Computed values

Au₈Cu(0 0 1) surface (I4/mmm, tetragonal), t_film = 7.9 Å by r2SCAN+D3(BJ) → work function 4.96 eV
LuAgTe2 (P-421m), (101) surface, 7.7 Å film by DFT-PBEsol → surface energy 0.50 J/m2